First-principles data

tetragonal intermetallic Ti₄Ga₃Hg in I4/mmm, tetragonal, fixed Ti₄Cu₃Hg cell by DFT (PBEsol) (remark: without LO-TO splitting) → highest phonon wavenumber at q = 0 (without LO–TO splitting) 346 cm-1
orthorhombic intermetallic HfPd₅ in Cmmm, orthorhombic by MACE-MPA-0 (machine-learned potential) (remark: without LO-TO splitting) → highest phonon wavenumber at q = 0 (without LO–TO splitting) 187 cm-1
cubic radium scandium bismuth oxide Ra₂ScBiO₆ in Fm3̄m, cubic by PET-MAD-S 1.6 (machine-learned potential) (remark: without LO-TO splitting) → highest phonon wavenumber at q = 0 (without LO–TO splitting) 643 cm-1
tetragonal intermetallic Pt₂AuAl in P4/mmm, tetragonal, fixed Pt₂CuAl cell by HSE12 (remark: without LO-TO splitting) → highest phonon wavenumber at q = 0 (without LO–TO splitting) 258 cm-1
AgCuZnPbSe4 in I-4 by PET-OMat-S (machine-learned potential) (remark: without LO-TO splitting) → highest phonon wavenumber at q = 0 (without LO–TO splitting) 192 cm-1
rhombohedral ScAs₃Te₆ in R3m, rhombohedral by rVV10 (remark: without LO-TO splitting) → highest phonon wavenumber at q = 0 (without LO–TO splitting) 234 cm-1
orthorhombic Au₂GeTe₃ in Cmc2₁, orthorhombic by HSE06+D3(BJ) (remark: doubtful: the cells may differ in a second way, such as a distortion that only some of them made, so their differences needn't come from the stated change; without LO-TO splitting) → highest phonon wavenumber at q = 0 (without LO–TO splitting) 245 cm-1
GaAl2P3 in Immm by DFT (PBEsol) (remark: without LO-TO splitting) → highest phonon wavenumber at q = 0 (without LO–TO splitting) 312 cm-1
monoclinic intermetallic IrPdIn in C2/m, monoclinic by MACE-MPA-0 (machine-learned potential) (remark: without LO-TO splitting) → highest phonon wavenumber at q = 0 (without LO–TO splitting) 173 cm-1
rhombohedral GaAlBaB₂O₇ in R3, rhombohedral by r²SCAN+D4 (remark: without LO-TO splitting) → highest phonon wavenumber at q = 0 (without LO–TO splitting) 1306 cm-1
tetragonal AgNa₂AsO₄ in I4̄, tetragonal by r²SCAN+D3(BJ) (remark: without LO-TO splitting) → highest phonon wavenumber at q = 0 (without LO–TO splitting) 789 cm-1
tetragonal tantalum telluride TaTe₄ in P4/mcc, tetragonal, -0.8% axial strain in the [001] direction by optB88-vdW (remark: without LO-TO splitting) → highest phonon wavenumber at q = 0 (without LO–TO splitting) 172 cm-1
orthorhombic intermetallic NiAl in Pmmn, orthorhombic by DFT (PBEsol) (remark: without LO-TO splitting) → highest phonon wavenumber at q = 0 (without LO–TO splitting) 362 cm-1
HfSSe in P21/m by r²SCAN+rVV10 (remark: without LO-TO splitting) → highest phonon wavenumber at q = 0 (without LO–TO splitting) 313 cm-1
trigonal Ge₃SeTe₂ in P3m1, trigonal, -1.2% biaxial strain parallel to (0001) by r2SCAN meta-GGA (remark: without LO-TO splitting) → highest phonon wavenumber at q = 0 (without LO–TO splitting) 200 cm-1
HfNi5 in Cmmm, +3% biaxial strain in the (100) plane, other dimensions held by PET-OMAD-S (machine-learned potential) (remark: without LO-TO splitting) → highest phonon wavenumber at q = 0 (without LO–TO splitting) 236 cm-1